Computed values

compound  space group  case  theory  remark  formation energy per atom [eV atom⁻¹]  expt.
CrFeCoRu  Pmm2  2/2 superlattice  MACE-MPA-0 (machine-learned potential)  -  0.09  -
PdPtB  Pmn21  1 + 1 superlattice  MACE-MPA-0 (machine-learned potential)  doubtful: it relaxed to a cell whose proportions differ from the given one's by over 8%  -0.28  -
CsRbZn2SbP  P3m1  1 + 1 superlattice  r²SCAN  -  -0.46  -
K4ZnCdPbSn  Cm  -  optB88-vdW  doubtful: it includes the strain energy of another functional's geometry  -0.26  -
NbCo2  Fd-3m  -  RPA@PBEsol  doubtful: it includes the strain energy of another functional's geometry  -0.10  formation enthalpy = -13.7 kcal/mol, or -0.198 eV/atom (298 K)
Ti3Nb3Si2  Pmm2  1 + 1 superlattice  AM05  -  -0.39  -
BaSrCaMg  Pmm2  3/3 superlattice  r²SCAN  -  -0.01  -
SrLaNO  R3m  -  GGA-PBEsol  -  -2.10  -